HSE06 on r²SCAN geometries run on InGaZnO4 in the amorphous phase, O atom (bonded to 1 Ga and 3 Zn; 3.48 Å from the defect) at an O vacancy holding one H (charge +1; as H on metal; the missing O was bonded to 3 In and 1 Zn; nearest metals Zn at 2.1 Å, In at 2.1 Å, In at 2.6 Å, In at 2.8 Å and Ga at 3.0 Å) (remark: such values missed their lab check; a learned potential made the glass; the structure isn't a minimum in HSE06) finished: ¹⁷O quadrupole coupling C_Q (eQV_zz/h) = 2.77 MHz
PBE0-D3(BJ) run on gas-phase reaction SiF3(OAc) → SiF3 + OAc (remark: not checked against measurements) finished: BDE at 298 K = 492.7 kJ/mol, reaction entropy change at 298 K, 1 bar = 187 J/(mol K)
HSE06 ΔSCF on r²SCAN geometries run on amorphous In-Ga-Zn oxide (In:Ga:Zn = 1:1:2), O atom (of a hydroxyl; neighbours Ga at 1.91 Å (which has 4 O), Zn at 2.00 Å (4 O); H at 0.968 Å; 0.97 Å from the defect) at interstitial H (charge +1; as a hydroxyl; nearest metals Ga at 2.4 Å, Zn at 2.5 Å, Ga at 3.2 Å, In at 3.3 Å and In at 3.6 Å) (remark: a learned potential made the glass; without the cell's charged background, about 0.2 eV higher per unit of positive charge) finished: oxygen 1s core-level binding energy minus its mean value in the film without defects = 2.35 eV
CCSD(T)//ωB97X-D3(BJ) run on GaCl(OH) + Cl⁺ + 2e⁻ channel in the electron ionization of gas-phase GaCl2(OH) (remark: not checked against measurements) finished: thermodynamic threshold energy at 0 K = 17.14 eV
HSE06 on r²SCAN geometries run on amorphous multicomponent oxide with In, Ga and Zn cations in a mole ratio of 2:1:2, O atom (bonded to 1 In, 1 Ga and 2 Zn at 1.87 to 2.21 Å), defect-free, quenched sample 2 (remark: such values missed their lab check; a learned potential made the glass) finished: ¹⁷O quadrupole coupling C_Q (eQV_zz/h) = 2.80 MHz
LAK ΔSCF on r²SCAN geometries run on amorphous multicomponent oxide with In, Ga and Zn cations in a mole ratio of 3:1:1, hydroxyl's O at interstitial H (charge -1; with two electrons trapped on metals) (remark: a learned potential made the glass; without the cell's charged background, about 0.2 eV higher per unit of positive charge; most sites may ionize in a larger cell; most sites include a lasting rearrangement of the glass; most sites are probably less stable than at charge +1) finished: O 1s BE shift vs. the defect-free film's O mean (average of 15 sites) = 1.32 eV, minimum ΔE_B(O 1s) over 15 sites, referenced to the mean for O in the defect-free film = 0.58 eV, highest O 1s core-level shift among 15 sites, relative to the mean O 1s binding energy of the defect-free film = 1.85 eV, mean O 1s core-level binding-energy shift over the 5 sites bonded to 2 In (relative to the O mean in the defect-free film) = 1.19 eV, ΔE_B(O 1s) averaged over the 3 sites with a first coordination shell of 2 In and 1 Zn, measured from the mean O value in the film without defects = 1.04 eV
B2GP-PLYP-D3(BJ)//ωB97X-D3(BJ) run on gas-phase ion-pair formation e⁻ + GaMe(Me-amd) → Ga(Me-amd)⁺ + CH3⁻ + e⁻, Me-amd: N,N'-dimethylacetamidinato (remark: not checked against measurements) finished: thermodynamic threshold energy at 0 K = 8.54 eV
LDA run on (Ta, N) co-doped rutile TiO2 with 1 Ta replacing Ti and 1 N replacing O in 8 formula units, lowest arrangement found, stress-free, space group Cm, the ideal rutile cell's axes a ≤ b (remark: the same calculation in PBEsol on the r2SCAN+rVV10 structure missed its lab check) finished: ε_∞,aa = 7.44, high-frequency dielectric constant along b = 7.44, electronic (ion-clamped) permittivity along c = 8.64
RPBE on rescaled rev-vdW-DF2 geometries run on C in place of one Si atom in the top plane of the Co/Si-terminated CoSi(100) surface (remark: the same calculation in rev-vdW-DF2 missed its lab check on pure metals; the clean slab may be magnetic) finished: E_sub (C from CH4(g) − 2 H2(g), Si to Si(s)) = 3.85 eV
HSE06 run on β-SiC, O_C-V_Si associate, 3C polytype, charge +1, spin 3/2, about C3v symmetry, nucleus: O with 3 Si at 1.84 to 1.85 Å, part of the defect, 3.5 Å from the atom with the most spin (remark: a state with opposed spins is lower; not HSE06's ground state) finished: isotropic part of the ¹⁷O hyperfine tensor = -2.08 MHz, A_dip(¹⁷O) (A∥ = A_iso + 2A_dip) = -0.71 MHz, e²qQ/h for ¹⁷O = 6.55 MHz, quadrupole asymmetry parameter = 0.00, N↑ − N↓ in the atom's Voronoi cell = 0.023 electrons, s-orbital spin population in the atom's PAW sphere = 0.001 electrons
detailed balance with unit sticking on optB88-vdW//rev-vdW-DF2 run on AlH2Cl adsorbate on Ru(0001) (remark: the same calculation in rev-vdW-DF2 missed its lab check on binding energies) finished: base-10 logarithm of the desorption rate constant in s⁻¹ at 200 °C = -19.3, base-10 logarithm of the desorption rate constant in s⁻¹ at 300 °C = -13.1, base-10 logarithm of the desorption rate constant in s⁻¹ at 400 °C = -8.8
HSE06 run on complex of one oxygen vacancy and 2 hydrogen atoms near the a-Al2O3/a-InGa3Zn2O8 interface, 2.6 Å into the amorphous InGa3Zn2O8 from interface 1 (remark: one site in one model; one charge is only metastable; the glass itself may hold the carrier; the passivant doesn't stay bonded at the defect; includes a wider rearrangement of the stack; an unsure charge correction; its depth differs with its charge; this method missed its lab check) finished: defect level (+4/+3) above E_V of a-InGa3Zn2O8 = 3.07 eV
ωB97X-D3(BJ) run on gaseous Ga(EtCp)Me, name: (ethylcyclopentadienyl)(methyl)gallium finished: vibrational zero-point energy = 4.778 eV
r²SCAN-D4//ωB97X-D3(BJ) run on loss of Cl⁻ from MoHCl2 on gas-phase electron attachment to leave neutral MoHCl (remark: not checked against measurements) finished: thermodynamic threshold energy at 0 K = 0.44 eV
r²SCAN ΔSCF on r²SCAN+rVV10 geometries run on bare TiN (100) substrate, Mo atom (bonded to 5 Cl, and to N of the surface) of intact adsorbed MoCl5, coverage 0.86 per nm² (remark: not checked against measurements; may be in another magnetic state; less sure for a transition metal in a compound) finished: Mo 3d5/2 binding energy plus the adsorbate-free surface's work function minus the 3d5/2 binding energy of Mo bonded to 6 C in gaseous molybdenum hexacarbonyl = -3.92 eV, initial-state part of the Mo 3d5/2 shift (relative to Mo bonded to 6 C in gaseous hexacarbonylmolybdenum, after adding the adsorbate-free surface's work function) = -0.48 eV, final-state (screening) part of the Mo 3d5/2 shift (relative to Mo bonded to 6 C in gaseous hexacarbonylmolybdenum, after adding the adsorbate-free surface's work function) = -3.44 eV
ωB97M-V//ωB97X-D3(BJ) run on gas-phase dissociation PH2(iPr)⁺ → PH(iPr)⁺ (rearranged) + H (remark: not checked against measurements) finished: dissociation energy at 0 K = 2.42 eV
CCSD(T)//ωB97X-D3(BJ) run on gas-phase dissociative electron attachment e⁻ + PH2(OSiMe3) → PH(OSiMe3)⁻ + H (remark: not checked against measurements) finished: thermodynamic threshold energy at 0 K = 2.31 eV
rev-vdW-DF2 run on 1,2,4-triazole adsorbed on W(110), with half a layer of O in threefold hollows (2×1), coverage 0.88 per nm², intact (remark: at best metastable, as a reacted form is lower in r2SCAN+rVV10) finished: shortest bond length between an N atom of the adsorbate and an W atom of the surface = 2.25 Å
PBEsol on HSE06 geometries run on beta-Si3N4, point defect V_Si, charge -3, spin 1/2, about Cs symmetry, nucleus: N with 3 Si at 1.72 to 1.78 Å, 2.83 Å from the atom with the most spin finished: ¹⁴N Fermi contact hyperfine constant = 2.95 MHz, dipolar hyperfine coupling T of ¹⁴N (A∥ = A_iso + 2T) = 0.82 MHz, ¹⁴N NQCC = -2.54 MHz, N↑ − N↓ in the atom's Voronoi cell = 0.014 electrons
PBE0-D3(BJ)//ωB97X-D3(BJ) run on gaseous TaF(OH)⁻, triplet, anion of: fluoro(hydroxo)tantalum (remark: the singlet is spin-contaminated, so the true gap is probably about twice this; a ground state's spin is unsure) finished: triplet-to-singlet electronic energy change = 0.22 eV
ωB97X-D3(BJ) run on gaseous ReOCl2, name: dichlorooxorhenium finished: vibrational zero-point energy = 0.152 eV
r²SCAN ΔSCF run on a-In-Zn-O (cation ratio In:Zn = 1:5), In atom (neighbours O at 2.11, 2.17, 2.23 and 2.30 Å; H at 1.74 Å; nearest metal Zn at 3.05 Å; 1.74 Å from the defect) at an O vacancy holding two H (charge 0; as two H on metals; the missing O was bonded to 3 In; nearest metals In at 2.0 Å, In at 2.3 Å, In at 2.8 Å, Zn at 3.5 Å and Zn at 3.6 Å) (remark: not checked against measurements; a learned potential made the glass) finished: indium 3d core-level binding energy minus its mean value in the film without defects = 0.16 eV
collision-limit rate theory on r²SCAN-D4//ωB97X-D3(BJ) run on the gas-phase ligand exchange Ga(CH3)3 + Al(CH3)2Cl → Ga(CH3)2Cl + Al(CH3)3 (remark: not checked against measurements; no saddle was found, and the real rate may be far lower) finished: upper-bound log₁₀[k_∞(100 °C)/(cm³ molec⁻¹ s⁻¹)] = -12.6, upper-bound log₁₀[k_∞(200 °C)/(cm³ molec⁻¹ s⁻¹)] = -11.9, upper-bound log₁₀[k_∞(300 °C)/(cm³ molec⁻¹ s⁻¹)] = -11.5, upper-bound log₁₀[k_∞(400 °C)/(cm³ molec⁻¹ s⁻¹)] = -11.1
r2SCAN run on a-In-Ga-O (cation ratio In:Ga = 2:1), O atom (bonded to 2 In and 1 Ga; 2.68 Å from the defect) at interstitial H (charge -1; as H on metal; nearest metals In at 1.8 Å, In at 2.2 Å, Ga at 2.3 Å, In at 2.6 Å and Ga at 3.5 Å) (remark: not checked against measurements; a learned potential made the glass; usually not the lowest form at this charge; without the cell's charged background, about 0.2 eV higher per unit of positive charge; with the core hole its sign may differ) finished: O 1s binding energy shift in the initial-state approximation, relative to the O mean in the pristine film = -0.26 eV, initial-state O 1s core-level binding energy shift relative to the same atom in the defect-free structure = -0.35 eV
PW6B95-D3(BJ)//ωB97X-D3(BJ) run on vapor-phase conversion of InF3 and AlH(CH3)2 into InHF2 and Al(CH3)2F by exchange of ligands (remark: not checked against measurements) finished: ΔH_r(T = 298 K) = -181.9 kJ/mol
optB88-vdW on rev-vdW-DF2 geometries run on (110) face of bare molybdenum, ordered monolayer of the phosphonic acid C8H19O3P (R-PO(OH)2 → RPO3* + H2, R = octyl), 4.77 molecules per nm², 1 per cell (remark: not checked against measurements) finished: SAM formation energy per molecule vs the unfunctionalized surface and gas-phase precursor (negative if exothermic) = -4.17 eV
RPBE//rev-vdW-DF2 run on reaction 27/4 RhSi(s) + [RhCl3]2(g) → 7/4 Rh5Si3(s) + 3/2 SiCl4(g) (remark: this method missed its lab check, putting depositions too far uphill) finished: electronic contribution to the reaction energy = -6.87 eV, ΔG_rxn (200 °C, each gas at 1 bar) = -7.11 eV, ΔG_rxn (300 °C, each gas at 1 bar) = -7.16 eV, ΔG_rxn (400 °C, each gas at 1 bar) = -7.20 eV
PBEsol ΔSCF on r²SCAN+rVV10 geometries run on bare CoSi2(111) slab whose topmost trilayer is Si–Co–Si, Si atom (in Cl2Si; bonded to 2 Cl, and to Co of the surface) of reacted SiCl4 (split into Cl2Si (on Co) and 2 × Cl (on Co and Si)), coverage 0.91 per nm² (remark: not checked against measurements; other products may be lower) finished: work-function-corrected Si 2p3/2 binding energy shift vs. Si with 4 bonded Cl neighbours in SiCl4 vapour (Φ of the adsorbate-free surface added) = -3.62 eV
rev-vdW-DF2 run on Rh(cyclo[CCHCHCHCH])(CO)2 adsorbed on Rh(111) precovered with 5.7 CO per nm², 1.57 nm² cell (remark: this method missed its lab check on clean surfaces; a ligand is bound by another atom than usual) finished: adsorption energy relative to that on the clean surface (positive = destabilized) = 0.24 eV
scalar-relativistic Hartree-Fock run on single gas-phase pair of neutral Cu and Ir atoms, lowest electronic state found, relative to the separate atoms (remark: not checked against measurements) finished: interaction energy ΔE_int at 0.35 Å = 7829.0 eV, interaction energy ΔE_int at 0.4 Å = 5297.7 eV, interaction energy ΔE_int at 0.45 Å = 3716.0 eV, interaction energy ΔE_int at 0.5 Å = 2672.8 eV, interaction energy ΔE_int at 0.6 Å = 1414.6 eV, interaction energy ΔE_int at 0.7 Å = 765.2 eV
HSE06 run on m-HfO2, V_O-V_O associate, in its lowest form at each charge (remark: the pair may not be bound; an unsure charge correction; not checked against measurements) finished: trace of the relaxation volume tensor for q = +4, E_F at the VBM = 6.8 Å^3, defect relaxation volume in charge state +4 at E_F = E_CBM = 7.1 Å^3
rev-vdW-DF2 run on CH3CCH2* on Al/Ir-terminated IrAl(110) (remark: this method missed its lab check) finished: ΔE_f [CH4(g)/H2(g) reference] = 2.32 eV